When Ni3AlSi2 in P-3m1 is calculated with r2SCAN, the unscreened free-electron (Drude) plasma energy is 6.21 eV, the lowest bare plasma energy over all polarisations is 5.85 eV, the lowest bulk plasmon energy is 20.65 eV, the quasi-static Q_LSPR (−ε1/ε2) at 633 nm is 0.14, the solar absorptance αs (opaque) is 40 % and the visible light transmittance of a 10 nm film is 25 %.

When La₂AgAl₆Si₄ in R3̄m is calculated with r2SCAN, the unscreened free-electron (Drude) plasma energy is 3.78 eV, the lowest bare plasma energy over all polarisations is 1.61 eV, the lowest bulk plasmon energy is 14.28 eV, the solar absorptance αs (opaque) is 49 %, the visible light transmittance of a 10 nm film is 23 % and the width of the hyperbolic frequency range is 0.15 eV.

We ran r2SCAN on Ni₃Te₂ in Ibam and found that its unscreened free-electron (Drude) plasma energy is 4.13 eV, its lowest bare plasma energy over all polarisations is 3.34 eV, its lowest bulk plasmon energy is 17.98 eV, its quasi-static Q_LSPR (−ε1/ε2) at 633 nm is 0.36, its solar absorptance αs (opaque) is 39 % and its visible light transmittance of a 10 nm film is 32 %.

When Mg₆In₅Sb in P2/m is calculated with r2SCAN, the unscreened free-electron (Drude) plasma energy is 7.30 eV, the lowest bare plasma energy over all polarisations is 6.83 eV, the lowest bulk plasmon energy is 11.93 eV, the quasi-static Q_LSPR (−ε1/ε2) at 633 nm is 0.86, the solar absorptance αs (opaque) is 18 % and the visible light transmittance of a 10 nm film is 15 %.

We ran r2SCAN on BaLaZn₄ in P6/mmm and found that its unscreened free-electron (Drude) plasma energy is 3.63 eV, its lowest bare plasma energy over all polarisations is 1.77 eV, its lowest bulk plasmon energy is 11.23 eV, its quasi-static Q_LSPR (−ε1/ε2) at 633 nm is 0.40, its solar absorptance αs (opaque) is 40 % and its visible light transmittance of a 10 nm film is 33 %.

We ran r2SCAN+rVV10 on La₆P₂SeS₃ in C2/m and found that its unscreened free-electron (Drude) plasma energy is 4.02 eV, its lowest bare plasma energy over all polarisations is 3.64 eV, its lowest bulk plasmon energy is 1.78 eV, its above-plasmon transparency window width is 0.18 eV, its solar absorptance αs (opaque) is 50 % and its visible light transmittance of a 10 nm film is 81 %.

When ZrCuGa in P6₃/mmc is calculated with r2SCAN, the unscreened free-electron (Drude) plasma energy is 4.47 eV, the lowest bare plasma energy over all polarisations is 4.39 eV, the solar absorptance αs (opaque) is 50 %, the visible light transmittance of a 10 nm film is 35 % and the mean imaginary part of the interband dielectric function from 800 to 2500 nm is 16.

We ran r2SCAN on La2RhPtP2 in P-6m2 and found that its unscreened free-electron (Drude) plasma energy is 3.41 eV, its lowest bare plasma energy over all polarisations is 0.79 eV, its lowest bulk plasmon energy is 14.58 eV, its solar absorptance αs (opaque) is 50 %, its visible light transmittance of a 10 nm film is 45 % and its width of the hyperbolic frequency range is 0.03 eV.

When YPdAgIn in F-43m is calculated with r2SCAN, the unscreened free-electron (Drude) plasma energy is 5.23 eV, the lowest bulk plasmon energy is 11.65 eV, the quasi-static Q_LSPR (−ε1/ε2) at 633 nm is 1.0, the solar absorptance αs (opaque) is 37 %, the visible light transmittance of a 10 nm film is 54 % and the mean imaginary part of the interband dielectric function from 800 to 2500 nm is 31.

We ran r2SCAN on Hf₄InGe₇ in I4̄m2 and found that its unscreened free-electron (Drude) plasma energy is 2.92 eV, its lowest bare plasma energy over all polarisations is 1.89 eV, its lowest bulk plasmon energy is 17.81 eV, its solar absorptance αs (opaque) is 41 %, its visible light transmittance of a 10 nm film is 15 % and its width of the hyperbolic frequency range is 0.00 eV.

We ran r2SCAN on Ta₆Cr₇ in R3̄m and found that its unscreened free-electron (Drude) plasma energy is 2.97 eV, its lowest bare plasma energy over all polarisations is 2.42 eV, its lowest bulk plasmon energy is 9.84 eV, its solar absorptance αs (opaque) is 38 %, its visible light transmittance of a 10 nm film is 10 % and its width of the hyperbolic frequency range is 0.00 eV.

When TiSnBi in Fddd is calculated with r2SCAN, the unscreened free-electron (Drude) plasma energy is 3.41 eV, the lowest bare plasma energy over all polarisations is 2.74 eV, the lowest bulk plasmon energy is 16.16 eV, the solar absorptance αs (opaque) is 40 %, the visible light transmittance of a 10 nm film is 17 % and the width of the hyperbolic frequency range is 0.00 eV.

We ran r2SCAN on ScZr₃Ni₂ in Pmc2₁ and found that its unscreened free-electron (Drude) plasma energy is 2.40 eV, its lowest bare plasma energy over all polarisations is 1.92 eV, its lowest bulk plasmon energy is 15.02 eV, its quasi-static Q_LSPR (−ε1/ε2) at 633 nm is 0.05, its solar absorptance αs (opaque) is 42 % and its visible light transmittance of a 10 nm film is 24 %.

When Ta6InSb in Pm-3 is calculated with r2SCAN, the unscreened free-electron (Drude) plasma energy is 3.73 eV, the lowest bulk plasmon energy is 20.11 eV, the solar absorptance αs (opaque) is 43 %, the visible light transmittance of a 10 nm film is 18 % and the mean imaginary part of the interband dielectric function from 800 to 2500 nm is 32.

We ran r2SCAN on RbMo₃S₃ in P6₃/m and found that its unscreened free-electron (Drude) plasma energy is 1.80 eV, its lowest bare plasma energy over all polarisations is 0.02 eV, its lowest bulk plasmon energy is 0.85 eV, its onset of interband transitions is 2.11 eV, its above-plasmon transparency window width is 1.26 eV and its solar absorptance αs (opaque) is 66 %.

When Y2Ru2Ge2C in C2/m is calculated with r2SCAN, the unscreened free-electron (Drude) plasma energy is 3.14 eV, the lowest bare plasma energy over all polarisations is 2.58 eV, the lowest bulk plasmon energy is 17.00 eV, the solar absorptance αs (opaque) is 51 %, the visible light transmittance of a 10 nm film is 29 % and the width of the hyperbolic frequency range is 0.00 eV.

We ran r2SCAN on Sr2Zn15Ga2 in R-3m and found that its unscreened free-electron (Drude) plasma energy is 4.22 eV, its lowest bare plasma energy over all polarisations is 4.16 eV, its lowest bulk plasmon energy is 12.10 eV, its quasi-static Q_LSPR (−ε1/ε2) at 633 nm is 0.38, its solar absorptance αs (opaque) is 28 % and its visible light transmittance of a 10 nm film is 11 %.

When La₆Ge₂PSe₃ in C2/m is calculated with r2SCAN+rVV10, the unscreened free-electron (Drude) plasma energy is 2.73 eV, the lowest bare plasma energy over all polarisations is 2.60 eV, the lowest bulk plasmon energy is 11.84 eV, the solar absorptance αs (opaque) is 67 %, the visible light transmittance of a 10 nm film is 53 % and the width of the hyperbolic frequency range is 0.00 eV.

We ran r2SCAN on ScHfAg₆ in Pmm2 and found that its unscreened free-electron (Drude) plasma energy is 3.98 eV, its lowest bare plasma energy over all polarisations is 3.57 eV, its lowest bulk plasmon energy is 10.13 eV, its quasi-static Q_LSPR (−ε1/ε2) at 633 nm is 0.07, its solar absorptance αs (opaque) is 41 % and its visible light transmittance of a 10 nm film is 31 %.

When NbAuZnGa in Pmmm is calculated with r2SCAN, the unscreened free-electron (Drude) plasma energy is 4.44 eV, the lowest bare plasma energy over all polarisations is 3.90 eV, the lowest bulk plasmon energy is 14.82 eV, the solar absorptance αs (opaque) is 51 %, the visible light transmittance of a 10 nm film is 31 % and the width of the hyperbolic frequency range is 0.00 eV.

When Sc₂Pd₉Sb in P4/mmm is calculated with r2SCAN, the unscreened free-electron (Drude) plasma energy is 2.84 eV, the lowest bare plasma energy over all polarisations is 2.20 eV, the solar absorptance αs (opaque) is 42 %, the visible light transmittance of a 10 nm film is 15 %, the width of the hyperbolic frequency range is 0.00 eV and the mean imaginary part of the interband dielectric function from 800 to 2500 nm is 37.

We ran r2SCAN on TiTa₃Cr₈ in R3m and found that its unscreened free-electron (Drude) plasma energy is 4.16 eV, its lowest bare plasma energy over all polarisations is 3.99 eV, its lowest bulk plasmon energy is 10.33 eV, its solar absorptance αs (opaque) is 38 %, its visible light transmittance of a 10 nm film is 8 % and its width of the hyperbolic frequency range is 0.00 eV.

We ran r2SCAN on YAg2 in Imma and found that its unscreened free-electron (Drude) plasma energy is 4.32 eV, its lowest bare plasma energy over all polarisations is 3.50 eV, its lowest bulk plasmon energy is 10.04 eV, its quasi-static Q_LSPR (−ε1/ε2) at 633 nm is 1.3, its solar absorptance αs (opaque) is 31 % and its visible light transmittance of a 10 nm film is 44 %.

We ran r2SCAN on ZrTaC2 in R-3m and found that its unscreened free-electron (Drude) plasma energy is 6.23 eV, its lowest bare plasma energy over all polarisations is 6.08 eV, its lowest bulk plasmon energy is 17.62 eV, its solar absorptance αs (opaque) is 45 %, its visible light transmittance of a 10 nm film is 57 % and its width of the hyperbolic frequency range is 0.00 eV.

We ran r2SCAN on La₂AgAl₃ in Cm and found that its unscreened free-electron (Drude) plasma energy is 2.06 eV, its lowest bare plasma energy over all polarisations is 1.92 eV, its lowest bulk plasmon energy is 12.33 eV, its solar absorptance αs (opaque) is 42 %, its visible light transmittance of a 10 nm film is 20 % and its width of the hyperbolic frequency range is 0.00 eV.

When YIn₂Sn₂ in Cmcm is calculated with r2SCAN, the unscreened free-electron (Drude) plasma energy is 5.65 eV, the lowest bare plasma energy over all polarisations is 4.26 eV, the lowest bulk plasmon energy is 12.92 eV, the quasi-static Q_LSPR (−ε1/ε2) at 633 nm is 0.74, the solar absorptance αs (opaque) is 25 % and the visible light transmittance of a 10 nm film is 16 %.

When MgPd2CuH in P4/mmm is calculated with r2SCAN, the unscreened free-electron (Drude) plasma energy is 3.82 eV, the lowest bare plasma energy over all polarisations is 3.63 eV, the quasi-static Q_LSPR (−ε1/ε2) at 633 nm is 0.23, the solar absorptance αs (opaque) is 38 %, the visible light transmittance of a 10 nm film is 21 % and the width of the hyperbolic frequency range is 0.00 eV.

When Zr₆PdTe₂ in P6̄2m is calculated with r2SCAN, the unscreened free-electron (Drude) plasma energy is 2.81 eV, the lowest bare plasma energy over all polarisations is 1.29 eV, the lowest bulk plasmon energy is 17.43 eV, the solar absorptance αs (opaque) is 42 %, the visible light transmittance of a 10 nm film is 22 % and the width of the hyperbolic frequency range is 0.00 eV.

When D019 YMg3 in P63/mmc is calculated with r2SCAN, the unscreened free-electron (Drude) plasma energy is 3.70 eV, the lowest bare plasma energy over all polarisations is 3.60 eV, the lowest bulk plasmon energy is 11.39 eV, the quasi-static Q_LSPR (−ε1/ε2) at 633 nm is 0.65, the solar absorptance αs (opaque) is 35 % and the visible light transmittance of a 10 nm film is 32 %.

We ran r2SCAN on Y6AgGa2 in Immm and found that its unscreened free-electron (Drude) plasma energy is 1.31 eV, its lowest bare plasma energy over all polarisations is 1.04 eV, its lowest bulk plasmon energy is 12.52 eV, its quasi-static Q_LSPR (−ε1/ε2) at 633 nm is 0.06, its solar absorptance αs (opaque) is 45 % and its visible light transmittance of a 10 nm film is 32 %.

We ran r2SCAN on Rh₂Zn₅ in R3̄m and found that its unscreened free-electron (Drude) plasma energy is 5.61 eV, its lowest bare plasma energy over all polarisations is 4.53 eV, its lowest bulk plasmon energy is 13.88 eV, its quasi-static Q_LSPR (−ε1/ε2) at 633 nm is 0.38, its solar absorptance αs (opaque) is 41 % and its visible light transmittance of a 10 nm film is 32 %.

We ran r2SCAN on Sc₃AlGe₂ in Immm and found that its unscreened free-electron (Drude) plasma energy is 3.17 eV, its lowest bare plasma energy over all polarisations is 2.11 eV, its lowest bulk plasmon energy is 15.74 eV, its solar absorptance αs (opaque) is 52 %, its visible light transmittance of a 10 nm film is 33 % and its width of the hyperbolic frequency range is 0.00 eV.